Calculated properties

Q: What does DFT (r2SCAN) give for the (110) surface of SnSeS (Imma) (5.4 Å film)?
A: The surface energy is 0.32 J/m².

Q: What does vdW-DF-cx give for a (110) film of HfRu (about 9 Å thick, with Ti for the outermost Hf)?
A: The work function is 4.60 eV.

Q: What does DFT (PBEsol) give for ordered KI0.75Cl0.25 (No. 229)?
A: The density is 3.364 g/cm³, the mean distance to the nearest neighbour is 3.580 Å, the lattice constant a is 8.268 Å and the mean distance from I to its 8 nearest neighbours is 3.580 Å.

Q: What does DFT (PBE) give for a sheet of GeBi2Se2Te2 (R3m) (1 layer) (remark: doubtful)?
A: The ionization potential is 5.87 eV.